With r2SCAN+D3(BJ), we obtain for a sheet of TaW2S4Se2 [Cm] (1 layer) a theoretical band gap E_g of 0.00 eV. With HSE03, we obtain for Sr2Sb2O4BrCl [No. 6] a theoretical band gap E_g of 4.19 eV. Calculations on FeNi2B2 [No. 12] with PBEsol+DMFT yield a theoretical band gap E_g of 0.00 eV. Calculations on the (100) surface of CsK2OsO4 [I-4m2] (16.0 Å film) with DFT-HSE06 yield a theoretical band gap E_g of 0.76 eV. With DFT-HSE06, we obtain for a film with its surfaces parallel to the (100) planes of CsHSe (about 10 Å thick (on the ordered crystal's own axes)) a theoretical band gap E_g of 3.55 eV. With r2SCAN+rVV10, we obtain for Ru4NiAl5 [No. 12] a theoretical band gap E_g of 0.00 eV. With DFT-PBEsol, we obtain for the (100) surface of Fe3Pt [I4/mmm] (7.3 Å film) a theoretical band gap E_g of 0.00 eV. With HSE12, we obtain for Sr2SbBr [No. 141] a theoretical band gap E_g of 1.85 eV. With WC, we obtain for WRu2Ga [No. 123] a theoretical band gap E_g of 0.00 eV. With DFT-HSE06, we obtain for InAlPSb (010) [No. 11] (9.9 Å film) a theoretical band gap E_g of 0.00 eV. With DFT-r2SCAN, we obtain for AuAgIn (110) [No. 107] (12.6 Å film) a theoretical band gap E_g of 0.00 eV. Calculations on a nanosheet of Hf2TiS4Se2 [No. 12] (1 layer) with HSE12s (remark: doubtful: the run may have ended in a false, metastable or unconverged electronic or spin state) yield a theoretical band gap E_g of 1.13 eV.